DFT results

α-AlF3(11-20), ligand transfer F* + Sn(acac)2 → acac* + SnF(acac), which hands acac to a top Al atom (originally bonded to 5 F), 1.39 nm² cell / r2SCAN+rVV10 (remark: not checked against measurements) / energy of the most strongly bound state found (relative to the separated reactants): -3.99 eV / reaction energy (from the most strongly bound state found to the separated products): 2.25 eV